First-principles data

formula	space group	method	result
Hf2BN	Cmcm, #63	r2SCAN	states at the Fermi level per eV per atom of its element (Hf 5d) 0.39; states at the Fermi level per eV per atom of its element (B 2p) 0.070; states at the Fermi level per eV per atom of its element (N 2p) 0.064
LiPb2SbS4	Imma, #74	r2SCAN	states at the Fermi level per eV per atom of its element (Pb 6s) 0.00; states at the Fermi level per eV per atom of its element (Pb 6p) 0.003; states at the Fermi level per eV per atom of its element (Sb 5s) 0.001; states at the Fermi level per eV per atom of its element (Sb 5p) 0.006; states at the Fermi level per eV per atom of its element (S 3p) 0.001
Y2Pt6B	R-3m, #166	r2SCAN	states at the Fermi level per eV per atom of its element (Y 4d) 0.12; states at the Fermi level per eV per atom of its element (Pt 5d) 0.15; states at the Fermi level per eV per atom of its element (B 2p) 0.21
NbO-type WN	-	r2SCAN	states at the Fermi level per eV per atom of its element (W 5d) 0.44; states at the Fermi level per eV per atom of its element (N 2p) 0.045
Sc8Pd2Pt	C2/m, #12	r2SCAN	states at the Fermi level per eV per atom of its element (Sc 3d) 0.69; states at the Fermi level per eV per atom of its element (Pd 4d) 0.11; states at the Fermi level per eV per atom of its element (Pt 5d) 0.090
Zr2TiZnN	P4/mmm	r2SCAN	states at the Fermi level per eV per atom of its element (Zr 4d) 0.59; states at the Fermi level per eV per atom of its element (Ti 3d) 0.63; states at the Fermi level per eV per atom of its element (Zn 3d) 0.017; states at the Fermi level per eV per atom of its element (N 2p) 0.038
Ca2Sn3	P4/mbm	r2SCAN	states at the Fermi level per eV per atom of its element (Ca 3d) 0.25; states at the Fermi level per eV per atom of its element (Sn 5s) 0.086; states at the Fermi level per eV per atom of its element (Sn 5p) 0.42
Mg14MnSb	P-6m2, #187	r2SCAN	states at the Fermi level per eV per atom of its element (Mn 3d) 0.72; states at the Fermi level per eV per atom of its element (Sb 5s) 0.013; states at the Fermi level per eV per atom of its element (Sb 5p) 0.38
CaMnSb2	P4/nmm, #129	r2SCAN+rVV10	states at the Fermi level per eV per atom of its element (Ca 3d) 0.20; states at the Fermi level per eV per atom of its element (Mn 3d) 0.034; states at the Fermi level per eV per atom of its element (Sb 5s) 0.014; states at the Fermi level per eV per atom of its element (Sb 5p) 0.16
Y4AsS3	I4/mmm	r2SCAN	states at the Fermi level per eV per atom of its element (Y 4d) 0.68; states at the Fermi level per eV per atom of its element (As 4s) 0.006; states at the Fermi level per eV per atom of its element (As 4p) 0.10; states at the Fermi level per eV per atom of its element (S 3p) 0.069
Pd5Cu4Ag	P4/mmm, #123	r2SCAN	states at the Fermi level per eV per atom of its element (Pd 4d) 0.52; states at the Fermi level per eV per atom of its element (Cu 3d) 0.45; states at the Fermi level per eV per atom of its element (Ag 4d) 0.082
Rh3Zn2Si2	R-3m, #166	r2SCAN	states at the Fermi level per eV per atom of its element (Rh 4d) 0.51; states at the Fermi level per eV per atom of its element (Zn 3d) 0.018; states at the Fermi level per eV per atom of its element (Si 3p) 0.33
NaCe3Se4	Pm-3m, #221	r2SCAN+rVV10	states at the Fermi level per eV per atom of its element (Ce 5d) 0.57; states at the Fermi level per eV per atom of its element (Ce 4f) 0.49; states at the Fermi level per eV per atom of its element (Se 4p) 0.033
V4Ru5Cu	P4/mmm, #123	r2SCAN	states at the Fermi level per eV per atom of its element (V 3d) 0.95; states at the Fermi level per eV per atom of its element (Ru 4d) 0.40; states at the Fermi level per eV per atom of its element (Cu 3d) 0.14
LaRh2O5	Pnma, #62	r2SCAN	states at the Fermi level per eV per atom of its element (La 5d) 0.038; states at the Fermi level per eV per atom of its element (La 4f) 0.014; states at the Fermi level per eV per atom of its element (Rh 4d) 0.60; states at the Fermi level per eV per atom of its element (O 2p) 0.17
SrRh2Sn2	I4/mmm, #139	r2SCAN	states at the Fermi level per eV per atom of its element (Sr 4d) 0.25; states at the Fermi level per eV per atom of its element (Rh 4d) 0.34; states at the Fermi level per eV per atom of its element (Sn 5s) 0.032; states at the Fermi level per eV per atom of its element (Sn 5p) 0.25
Y2Pt4CuP3	P-4m2	r2SCAN	states at the Fermi level per eV per atom of its element (Y 4d) 0.60; states at the Fermi level per eV per atom of its element (Pt 5d) 0.33; states at the Fermi level per eV per atom of its element (Cu 3d) 0.15; states at the Fermi level per eV per atom of its element (P 3p) 0.31
Y2CoAgC	P4/mmm, #123	r2SCAN	states at the Fermi level per eV per atom of its element (Y 4d) 0.50; states at the Fermi level per eV per atom of its element (Co 3d) 0.54; states at the Fermi level per eV per atom of its element (Ag 4d) 0.040; states at the Fermi level per eV per atom of its element (C 2p) 0.10
V5Mo	Cmmm	r2SCAN	states at the Fermi level per eV per atom of its element (V 3d) 1.32; states at the Fermi level per eV per atom of its element (Mo 4d) 0.44
Rh3Zn2Ge	Cmmm, #65	r2SCAN	states at the Fermi level per eV per atom of its element (Rh 4d) 0.35; states at the Fermi level per eV per atom of its element (Zn 3d) 0.009; states at the Fermi level per eV per atom of its element (Ge 4s) 0.020; states at the Fermi level per eV per atom of its element (Ge 4p) 0.11
Y2Ni4GeSb3	P-4m2, #115	r2SCAN	states at the Fermi level per eV per atom of its element (Y 4d) 0.44; states at the Fermi level per eV per atom of its element (Ni 3d) 0.51; states at the Fermi level per eV per atom of its element (Ge 4s) 0.13; states at the Fermi level per eV per atom of its element (Ge 4p) 0.24; states at the Fermi level per eV per atom of its element (Sb 5s) 0.044; states at the Fermi level per eV per atom of its element (Sb 5p) 0.27
Pt5Cu6Ag	Cmmm, #65	r2SCAN	states at the Fermi level per eV per atom of its element (Pt 5d) 0.58; states at the Fermi level per eV per atom of its element (Cu 3d) 0.26; states at the Fermi level per eV per atom of its element (Ag 4d) 0.092
Hf4MoC3N2	R-3m	r2SCAN	states at the Fermi level per eV per atom of its element (Hf 5d) 0.24; states at the Fermi level per eV per atom of its element (Mo 4d) 0.66; states at the Fermi level per eV per atom of its element (C 2p) 0.12; states at the Fermi level per eV per atom of its element (N 2p) 0.077
YCuSi	P-6m2, #187	r2SCAN	states at the Fermi level per eV per atom of its element (Y 4d) 0.80; states at the Fermi level per eV per atom of its element (Cu 3d) 0.12; states at the Fermi level per eV per atom of its element (Si 3p) 0.37